Calculations on the reaction Co(CO)3(NO)(g) + 2 SiH4(g) → CoSi2(s) + 3 CO(g) + 3 H2(g) + 1/2 N2(g) + H2O(g) with rev-vdW-DF2 (remark: this method missed its lab check, putting depositions too far uphill) yield a ΔE_elec of reaction of -1.30 eV, a reaction Gibbs energy at 200 °C with all gaseous species at partial pressures of 1 bar of -4.04 eV, a reaction Gibbs energy at 300 °C with all gaseous species at partial pressures of 1 bar of -4.58 eV and a reaction Gibbs energy at 400 °C with all gaseous species at partial pressures of 1 bar of -5.13 eV.
With LAK on r2SCAN geometries, we obtain for an In atom (bonded to 6 O; 3.65 Å from the defect) at an O vacancy holding one H (charge +1; as H on metal; the missing O was bonded to 1 In, 1 Ga and 1 Zn; nearest metals Ga at 1.7 Å, In at 2.0 Å, Zn at 3.2 Å, Ga at 3.2 Å and In at 3.7 Å) in amorphous multicomponent oxide with In, Ga and Zn cations in a mole ratio of 3:2:1 (remark: such values missed their lab check, which had only other elements; a learned potential made the glass; includes a lasting rearrangement of the glass) a ¹¹⁵In NQCC (C_Q) of 146 MHz.
Calculations on an As vacancy near the interface of Al2O3 on In0.5Ga0.5As(110) (7.1 Å into the In0.5Ga0.5As from interface 1, the upper (110) face of In0.5Ga0.5As against Al2O3, at a site bonded to 2 Ga + 2 In) with r²SCAN (remark: one site in one model; one charge is only metastable; includes a wider rearrangement of the stack; the same calculation in HSE06 missed its lab check) yield a (-1/-2) charge transition level above the VBM of In₀.₅Ga₀.₅As of 0.84 eV, a (-1/-3) charge transition level above the VBM of In₀.₅Ga₀.₅As of 0.81 eV and a (-2/-3) charge transition level above the VBM of In₀.₅Ga₀.₅As of 0.77 eV.
With DD-PBE0 on HSE06 geometries, we obtain for Al on Ga's site next to Ti on Ga's site in beta-Ga2O3 (space group C2/m) (charge 0, spin 1/2, on the Ga site with 6 O at a mean 2.00 Å and the Ga site with 6 O at a mean 2.00 Å, about C1 symmetry, nucleus: Ga with 6 O at 1.93 to 2.08 Å, 3.08 Å from the atom with the most spin) (remark: rough, as it's sensitive to the k-mesh; the isotropic part lacks core polarization) a ⁶⁹Ga isotropic hyperfine coupling of 120 MHz and an axial hyperfine coupling constant b of ⁶⁹Ga (with A∥ = a + 2b) of 1.38 MHz.
With LAK on r2SCAN geometries, we obtain for an O atom (bonded to 3 In and 1 Ga; 2.71 Å from the defect) at an O vacancy holding one H (charge -1; as H on metal; the missing O was bonded to 2 In and 1 Ga; nearest metals Ga at 1.6 Å, In at 1.9 Å, In at 2.4 Å, In at 3.1 Å and Ga at 3.1 Å) in amorphous In-Ga mixed oxide with a molar In-to-Ga ratio of 2:1 (remark: such values missed their lab check; a learned potential made the glass; metals trap two of the electrons, and in HSE06 such forms are almost never as stable as charge +1; the sign means little, as η is near 1) a ¹⁷O QCC (C_Q) of -2.68 MHz.
Calculations on the etch step *ZrF + HF(g) → *ZrF-F + H (on 1 O), where F is shared with Zr (HF splitting its H-F bond; once the site has reacted with 1 HF) on clean monoclinic ZrO₂(1̄11) surface (1.33 nm² cell) with r2SCAN+rVV10 (remark: the saddle covers only a later part of the step) yield an interatomic Zr-F distance in the activated complex (bond made by the reaction) of 2.77 Å, an interatomic F-H distance in the activated complex (bond cleaved by the reaction) of 1.92 Å and a lower bound on ν‡, the imaginary frequency at the saddle point of 89 cm-1.
Calculations on Sn migration by the vacancy mechanism in VN (space group P-6m2) (on V's site, paired with a vacancy of V) with RPBE on r2SCAN geometries (remark: not checked against measurements; a structure wasn't relaxed in its final electronic state; activation energies built on it missed their lab check) yield a migration barrier within the (001) plane of 2.56 eV, an upper bound on the migration barrier for three-dimensional diffusion of 2.77 eV and a peak energy of the highest impurity–vacancy exchange step, measured from the most strongly bound impurity–vacancy pair of 1.40 eV.
Calculations on the reaction O-GaEt2* + N2O → O-GaEt(OEt)* + N2 (oxidant's insertion; following O-H* + GaEt3 → O-GaEt2* + C2H6; the grafted Ga is bonded to one O and one OH of the surface) on α-cristobalite SiO₂(101) slab with 4.9 single Si–OH groups per square nanometer of surface (1.63 nm² cell) with transition-state theory on HSE06-D3(BJ)//r2SCAN+rVV10 (remark: not checked against measurements) yield a log10 of the gas-surface reaction rate per available site (s⁻¹) at a reactant partial pressure of 1 Torr and 100 °C of -22.2, a log10 of the gas-surface reaction rate per available site (s⁻¹) at a reactant partial pressure of 1 Torr and 200 °C of -16.8, a log10 of the gas-surface reaction rate per available site (s⁻¹) at a reactant partial pressure of 1 Torr and 300 °C of -13.2, a log10 of the gas-surface reaction rate per available site (s⁻¹) at a reactant partial pressure of 1 Torr and 400 °C of -10.7, a log10 k for the surface reaction of the adsorbed reactant (k in s⁻¹, 100 °C) of -15.5 and a log10 k for the surface reaction of the adsorbed reactant (k in s⁻¹, 200 °C) of -9.6.
With r2SCAN+rVV10, we obtain for the reaction HI(g) → I(surface) + 1/2 H2(g) on I-adsorbed Al(100) (θ = 0.8 I/nm², initially adsorbate-free surface) (1.27 nm² cell) (remark: this method missed its lab check) an average ΔE of reaction over the coverage range from zero to the present coverage of -1.38 eV.
With PBEsol on HSE06 geometries, we obtain for the NV center in diamond (carbon) (charge 0, spin 1/2, about Cs symmetry, nucleus: C with 4 C at 1.54 to 1.57 Å, 4.4 Å from the atom with the most spin, mean of 2 alike) (remark: may be spin-contaminated) an isotropic ¹³C hyperfine coupling constant of -12.8 MHz, an axial component b of the carbon-13 hyperfine tensor (A∥ = a + 2b) of -2.20 MHz and a spin density integrated over the atom's Voronoi cell of -0.018 electrons.
With r2SCAN+rVV10//rev-vdW-DF2, we obtain for the reaction Hf(N(CH3)2)2CpN* → Hf(N(CH3)2)CpN* + N(CH3)2* on Hf/N-terminated HfN(100) (remark: this method puts whole depositions too far uphill) a reaction energy relative to isolated adsorbed species, without coadsorbate interactions of -0.18 eV.
Calculations on La substituting for Hf paired with Y substituting for Hf in orthorhombic hafnium oxide (space group Pca2₁) (charge -1, spin 1/2, about C1 symmetry, nucleus: Hf with 7 O at 2.04 to 2.25 Å, 4.07 Å from the atom with the most spin) with r2SCAN on HSE06 geometries (remark: this charge is never the stable one; the electron may be partly the host's own; the isotropic part lacks core polarization) yield an isotropic hyperfine coupling constant of ¹⁷⁷Hf of 12.5 MHz and a dipolar ¹⁷⁷Hf hyperfine coupling constant T (A∥ = a_iso + 2T) of 4.72 MHz.
Calculations on the aqueous cleavage of the Si-N bond of Si(NH2)3-NH2 (a cluster model of silicon nitride) by water (6 further explicit waters, in pure water, associative path) with PBE0-D3(BJ)/SMD//B3LYP-D4 (remark: this method missed its lab check) yield a ΔG(separated reactants → reactant complex) at 25 °C of -3.0 kJ/mol, a first transition-state free energy referenced to the reactants at infinite separation (silicon–oxygen bond formation, 25 °C) of 62.0 kJ/mol, a free-energy difference at 25 °C (first intermediate, an adduct, minus separated reactants) of -12.8 kJ/mol, a relative free energy at 25 °C of the adduct formed as the second intermediate, with the sum of the isolated reactants set to zero of -18.7 kJ/mol, a G(TS2) − G(separated reactants) for the Si–N bond-breaking step at 25 °C of -11.9 kJ/mol and a ΔG of the product complex vs. separated reactants (25 °C) of -75.7 kJ/mol.
Calculations on a Ga atom (bonded to 4 O; 3.17 Å from the defect) at interstitial H (charge -1; as a hydroxyl; nearest metals In at 2.7 Å, In at 2.9 Å, Ga at 3.1 Å, Ga at 3.2 Å and In at 3.2 Å) in amorphous In-Ga-Zn oxide (In:Ga:Zn = 1:2:1) with r²SCAN (remark: not checked against measurements; a learned potential made the glass; metals trap two of the electrons, and in HSE06 such forms are almost never as stable as charge +1; includes a lasting rearrangement of the glass; without the cell's charged background, about 0.2 eV higher per unit of positive charge; with the core hole its sign may differ) yield a Ga 1s BE shift (initial state only) vs. mean Ga BE of the defect-free film of 0.09 eV and an initial-state Ga 1s core-level binding energy shift relative to the same atom in the defect-free structure of -0.21 eV.
With LDA on r2SCAN+rVV10 geometries, we obtain for a shorted capacitor of tetragonal (P4mm) BaTiO3 (001) between Pt(001) electrodes (17 cation planes thick, ending in TiO2, fcc Pt strained to fit the film, abrupt single-domain model, with Nb in place of all the outermost cations at its top interface, polarized toward the top interface) (remark: the same calculation in HSE06 missed its lab check; a band edge may be pinned at the Fermi level) a Schottky barrier for electrons ΦBn (P away from the contact) of 0.27 eV, a Φn (P pointing toward the interface) of 0.43 eV, a Schottky barrier for holes ΦBp (P away from the contact) of 1.51 eV and a hole barrier height for polarization directed toward the interface of 1.35 eV.
With HSE, we obtain for La substituting for Sn in ordered inverse spinel zinc orthostannate (space group P4₁22) (remark: a charge may not be stable; not checked against measurements) a ZPL (e⁻ capture at q = 0) of 2.51 eV, a relaxation energy for electron capture in charge state 0 of 1.10 eV, a mean energy of the phonons coupled to electron capture by a center of charge 0 of 53 meV, a lower-bound estimate of the Huang–Rhys parameter S for electron trapping in charge state 0 of 20.8, a configuration-coordinate crossing-point barrier for electron capture by the 0 charge state of 0.45 eV and an Eem (radiative e⁻ capture, initial charge 0) of 1.41 eV.
Calculations on the reaction MoCp2Cl2* → MoCpCl2* + (Cp)* on Mo(110) precovered with 1.7 (Cp) per nm² (1.75 nm² cell) with harmonic transition-state theory on optB88-vdW//rev-vdW-DF2 (remark: the same calculation in rev-vdW-DF2 missed its lab check on clean surfaces' barriers; the path may rise further; any barrier to entering the layer is left out; only an estimate, as no saddle converged; may be too fast, as any rise to the separated fragments isn't counted) yield a base-10 logarithm of the reaction probability per incident gas molecule at 300 °C, if not blocked by the layer of 0.0.
With r2SCAN ΔSCF on r2SCAN+rVV10 geometries, we obtain for an In atom (bonded to 4 W of the surface) of reacted InCl3 (split into In (on W) and 3 × Cl (on W)) on adsorbate-free W(110) (coverage 0.88 per nm²) (remark: not checked against measurements; other products may be lower) a shift in In 3d5/2 core ionisation energy (binding energy plus adsorbate-free surface work function) relative to indium attached to 3 Cl in InCl₃ gas of -5.26 eV, an indium 3d5/2 chemical shift (initial-state part, relative to indium bonded to 3 Cl in InCl₃ vapour, after adding the work function of the surface without adsorbates) of -1.58 eV and a final-state (FS) term of the In 3d5/2 CLS (ref. In bound to 3 Cl in InCl₃ gas, adsorbate-free surface WF added) of -3.68 eV.
With harmonic transition-state theory on r2SCAN+rVV10//rev-vdW-DF2, we obtain for the reaction TiCp2* → Ti(Cp)* + (Cp)* on Si-terminated TiSi(210) (axes b < c < a) (remark: the same calculation in rev-vdW-DF2 missed its lab check on barriers; the surface itself rearranges; DFT didn't follow the whole path) a log₁₀ of the forward rate constant kf (s⁻¹) at 200 °C of 4.7, a log₁₀ of the forward rate constant kf (s⁻¹) at 300 °C of 6.2 and a log₁₀ of the forward rate constant kf (s⁻¹) at 400 °C of 7.3.
With r2SCAN+rVV10, we obtain for a 5-atom indium nucleus on the clean InP(110) surface (lowest heaped or upright form) a closest In···In contact within the cluster of 2.87 Å, a distance to the nearest surface P atom of 2.67 Å, a qB(cluster) of 1.20 e, a ms of the cluster (Hirshfeld, net) of 0.4 μB and an E_adh, frozen free-cluster reference (positive = bound) of 5.69 eV.
With PW6B95-D3(BJ)//ωB97X-D3(BJ), we obtain for the abstraction reaction IrCl(CO)₃ + SiCl₃ → Ir(CO)₃ + SiCl₄ in the gas phase (remark: the same calculation in ωB97M-V missed its lab check on transition metals' reaction enthalpies; strong spin-orbit coupling is left out) an enthalpy change from reactants to products at 298 K of -67.0 kJ/mol.
Calculations on OCHCH₂CO* → CHCH₂CO* + O* on Ir(100) with rev-vdW-DF2 (remark: this method missed its lab check) yield an activation energy from the adsorbed reactant of 0.62 eV.
Calculations on layered hexagonal (held flat) GaN with Mg on 16.7% of the cation sites and Hf on 16.7% of the cation sites (clamped to the wurtzite phase's (0001) plane at +2% biaxial strain, one quasi-random Ga32Mg8Hf8N48 cell) with r2SCAN+rVV10 (remark: not checked against measurements) yield an a of 3.344 Å and a c lattice parameter of 4.727 Å.
With r2SCAN ΔSCF on r2SCAN+rVV10 geometries, we obtain for a Si atom (in Cl3Si; bonded to 3 Cl, and to O of the surface) of reacted SiCl4 (split into Cl3Si (on O) and Cl (on Al)) on hydroxylated α-Al₂O₃(11̄02) (4.1 terminal OH/nm², 4.1 bridging OH/nm²) (coverage 0.82 per nm²) (remark: not checked against measurements; other products may be lower) a Si 2p3/2 BE shift from Si with 4 bonded Cl neighbors in SiCl₄ vapor of -0.75 eV, a Si 2p3/2 BE shift, initial-state part (reference: Si bonded to 4 Cl in gas-phase SiCl₄) of 0.08 eV and a core-hole screening part of the Si 2p3/2 CLS relative to Si coordinated to 4 Cl in an isolated SiCl₄ molecule of -0.83 eV.